Computed values

amorphous SiO2 surface with an OH density of 4.1 nm⁻², reaction O-H* + Ru(EtCp)2 → O-Ru(EtCp)* + EtCpH (Ru(EtCp)2 = bis(ethylcyclopentadienyl)ruthenium) at a full inhibitor layer of benzotriazole (bound by benzotriazole + OH* → C6H4N3* + H2O; 2.1 per nm²), 1.45 nm² supercell, gas pressure 10 Pa by transition-state theory on rev-vdW-DF2//r2SCAN+rVV10 (remark: not checked against measurements; an unconfirmed saddle; one patch of a glass that a learned potential made; the slab has a lower form; with estimated vibrations) → Arrhenius activation energy of the reaction from the adsorbed state (250 °C) 2.45 eV, log10 of the rate constant of the reaction from the adsorbed state in s⁻¹ (250 °C) -12.5, log10 of the reverse rate constant in s⁻¹ (250 °C) 5.2, log10 of the reaction probability per collision (250 °C) -22.6
Ru(0001) (clean surface), reaction MoO2Cl2 → MoO2Cl* + Cl* at a full inhibitor layer of (dimethylamino)trimethylsilane (bound by SiMe3(NMe2) → SiC5H14N* + ½ H2; 1.9 per nm²), 1.57 nm² supercell, gas pressure 10 Pa by transition-state theory on r2SCAN+rVV10 (remark: not checked against measurements; a lower path may exist; from a constrained structure, not a true saddle; the inhibitors move aside, over an unknown barrier; the rate leaves out the wait in a deeper state, so may be far too fast; the top may be a constrained point on the way into the layer; with estimated vibrations) → Arrhenius activation energy of the reaction from the adsorbed state (400 °C) 0.64 eV, log10 of the prefactor of the reaction from the adsorbed state in s⁻¹ (400 °C) 13.1, log10 of the rate constant of the reaction from the adsorbed state in s⁻¹ (400 °C) 8.3, log10 of the reverse rate constant in s⁻¹ (400 °C) -5.1, log10 of the reaction probability per collision (400 °C) -0.4
W(110) (clean surface), reaction Mo(PhEt)2 → C16H19Mo* + H* (by C-H scission; Mo(PhEt)2 = bis(ethylbenzene)molybdenum) at a full inhibitor layer of 3-hexyne (bound by hexyne → C6H9* + ½ H2; 3.4 per nm²), less one molecule per cell,, 1.48 nm² supercell, gas pressure 10 Pa by transition-state theory on r2SCAN+rVV10 (remark: not checked against measurements; with estimated vibrations) → Arrhenius activation energy of the reaction from the adsorbed state (250 °C) 0.45 eV, log10 of the prefactor of the reaction from the adsorbed state in s⁻¹ (250 °C) 11.6, log10 of the rate constant of the reaction from the adsorbed state in s⁻¹ (250 °C) 7.3, log10 of the reverse rate constant in s⁻¹ (250 °C) 3.0
a-Si3N4 with 4.3 NH2/nm² and 4.3 NH/nm², reaction Mo(CO)6 → Mo(CO)5* + CO, 1.16 nm² supercell, gas pressure 10 Pa by transition-state theory on optB88-vdW//r2SCAN+rVV10 (remark: r2SCAN+rVV10 missed its lab check on sticking probabilities; its edge-sharing tetrahedra may be unusually reactive; one patch of a glass that a learned potential made; the slab has a lower form) → Arrhenius activation energy of the reaction from the adsorbed state (250 °C) 1.04 eV, log10 of the rate constant of the reaction from the adsorbed state in s⁻¹ (250 °C) 2.6, log10 of the reverse rate constant in s⁻¹ (250 °C) 3.0, log10 of the reaction probability per collision (250 °C) -9.2